DFT results

When CH₃OH(ad) → CH₃O(ad) + H(ad) on Cp/Rh(211) (Cp precoverage 1.7 × 10¹⁴ cm⁻²) (in-plane cell area 1.78 nm²) is calculated with rev-vdW-DF2 (remark: the search may have missed a lower arrangement of the layer), the stretched O-H bond length in the TS geometry (bond breaking) is 1.35 angstrom, the magnitude of the TS imaginary frequency with the slab atoms held fixed is 1141 cm^-1, the net charge on the adsorbate at the saddle point (Bader partitioning) is -0.24 e and the E_ZPE(TS) − E_ZPE(IS) is -0.21 eV.